Computed values

formula  space group  case  method  remark  result
H2F3⁻-mediated Si–O bond scission in the SiO2 model cluster Si(OH)3-OSiH3 in water  -  3 additional explicit water molecules, 1 M etchant, associative mechanism  ωB97M-V/C-PCM//B3LYP-D4  this method missed its lab check  free energy of adduct intermediate IM3 with respect to the isolated reactants at 25 °C 41.1 kJ/mol; ΔG of the product complex vs. separated reactants (25 °C) 17.3 kJ/mol
the gas-phase dissociative electron attachment e⁻ + TiCl(OMe)2 → Ti(OMe)2 + Cl⁻  -  -  r2SCAN-D4//ωB97X-D3(BJ)  not checked against measurements  thermodynamic threshold (T = 0 K) 1.45 eV
amorphous 1:4:1 indium-gallium-zinc oxide  -  Ga atom (bonded to 4 O; 3.72 Å from the defect) at an O vacancy holding one H (charge +1; as H on metal; the missing O was bonded to 3 Ga; nearest metals Ga at 1.8 Å, Ga at 2.0 Å, Ga at 2.2 Å, Ga at 3.1 Å and Zn at 3.1 Å)  HSE06 on r2SCAN geometries  such values missed their lab check; a learned potential made the glass; the sign means little, as η is near 1  nuclear quadrupole coupling constant C_Q of ⁷¹Ga -27.7 MHz
tetragonal Rh2YSi2  I4/mmm  single-crystalline, (110) top surface, I ∥ [1-10], specularity parameter p = 0 at all surfaces  r2SCAN + a Boltzmann size-effect model  not checked against measurements; its bulk resistivity comes from a calculation that missed its lab check  electrical resistivity at T = 295 K for a square cross-section interconnect line with 5 nm width 69.6 micro-ohm cm; electrical resistivity at T = 295 K for a square cross-section interconnect line with 10 nm width 47.4 micro-ohm cm; electrical resistivity at T = 295 K for a square cross-section interconnect line with 20 nm width 36.0 micro-ohm cm